compound, system, method, remark, result
amorphous In-Ga oxide (In:Ga = 1:5), "O atom (bonded to 3 Ga at 1.82 to 1.89 Å), defect-free, quenched sample 6", HSE06 on r2SCAN geometries, such values missed their lab check; a learned potential made the glass, quadrupole coupling C_Q of ¹⁷O 5.42 MHz
amorphous gallium-zinc oxide (1:5 Ga:Zn), "O atom (bonded to 3 Ga; 3.79 Å from the defect) at interstitial H (charge -1; as a hydroxyl; nearest metals Zn at 2.4 Å, Ga at 2.4 Å, Zn at 2.5 Å, Zn at 2.7 Å and Zn at 2.7 Å)", HSE06 on r2SCAN geometries, "such values missed their lab check; a learned potential made the glass; metals trap two of the electrons, and in HSE06 such forms are almost never as stable as charge +1; includes a lasting rearrangement of the glass", quadrupole coupling C_Q of ¹⁷O 5.55 MHz
amorphous indium-zinc oxide (1:1 In:Zn), "O atom (bonded to 1 In and 3 Zn; 3.26 Å from the defect) at an O vacancy (charge +2; the missing O was bonded to 4 In; nearest metals In at 2.2 Å, In at 2.3 Å, In at 2.4 Å, In at 2.8 Å and Zn at 3.2 Å)", LAK on r2SCAN geometries, "such values missed their lab check; a learned potential made the glass; the sign means little, as η is near 1", quadrupole coupling C_Q of ¹⁷O -2.01 MHz
amorphous gallium-zinc oxide (1:2 Ga:Zn), "O atom (bonded to 1 Ga and 3 Zn; 3.06 Å from the defect) at an O vacancy with one H 2.4 Å away (charge -1; as H on metal; the missing O was bonded to 1 Ga and 3 Zn; the metals nearest to the vacant site are Zn at 1.6 Å, Ga at 1.8 Å, Zn at 2.0 Å, Zn at 2.5 Å and Zn at 3.5 Å)", r2SCAN, "such values missed their lab check; a learned potential made the glass; metals trap two of the electrons, and in HSE06 such forms are almost never as stable as charge +1", quadrupole coupling C_Q of ¹⁷O 3.30 MHz; field-gradient asymmetry η 0.30
"In-Ga-Zn oxide (amorphous, 1:1:2 metal atomic ratio)", "O atom (bonded to 1 In, 1 Ga and 2 Zn; 3.25 Å from the defect) at an O vacancy (charge 0; the missing O was bonded to 2 In and 2 Zn; nearest metals Zn at 1.6 Å, In at 1.9 Å, In at 2.4 Å, Zn at 2.6 Å and Ga at 3.3 Å)", r2SCAN, such values missed their lab check; a learned potential made the glass, quadrupole coupling C_Q of ¹⁷O 2.00 MHz; field-gradient asymmetry η 0.79
amorphous In2O3, "O atom (bonded to 4 In; 3.02 Å from the defect) at an O vacancy (charge 0; the missing O was bonded to 3 In; nearest metals In at 1.8 Å, In at 2.0 Å, In at 2.6 Å, In at 3.5 Å and In at 3.8 Å)", HSE06 on r2SCAN geometries, such values missed their lab check; a learned potential made the glass; the structure isn't a minimum in HSE06, quadrupole coupling C_Q of ¹⁷O 1.61 MHz
amorphous indium-gallium oxide (1:2 In:Ga), "O atom (neighbours Ga at 1.88 Å (which has 5 O), In at 2.16 Å (5 O), In at 2.20 Å (5 O), Ga at 2.20 Å (5 O); 1.39 Å from the defect) at an O vacancy (charge 0; the missing O was bonded to 2 In and 2 Ga; nearest metals In at 1.8 Å, Ga at 2.1 Å, Ga at 2.1 Å, In at 2.6 Å and Ga at 3.3 Å)", LAK on r2SCAN geometries, "such values missed their lab check; a learned potential made the glass; the sign means little, as η is near 1", quadrupole coupling C_Q of ¹⁷O 1.60 MHz; field-gradient asymmetry η 0.96
amorphous In-Ga oxide (In:Ga = 1:1), "O atom (bonded to 1 In and 2 Ga; 2.04 Å from the defect) at an O vacancy (charge +2; the missing O was bonded to 2 In and 1 Ga; nearest metals In at 2.1 Å, In at 2.7 Å, Ga at 3.0 Å, Ga at 3.0 Å and Ga at 3.2 Å)", r2SCAN, such values missed their lab check; a learned potential made the glass; includes a lasting rearrangement of the glass, quadrupole coupling C_Q of ¹⁷O -5.16 MHz; field-gradient asymmetry η 0.86